DFT results

* an O vacancy with added H near the interface of Al2O3 on cation-terminated In0.5Ga0.5As(001), 0.1 Å into the In0.5Ga0.5As from interface 1, the upper cation-terminated (001) face of In0.5Ga0.5As against Al2O3: TASK (remark: one site in one model; shallow levels aren't counted; the passivant doesn't stay bonded at the defect) stable charge state for EF from EV to EC in In₀.₅Ga₀.₅As 1 e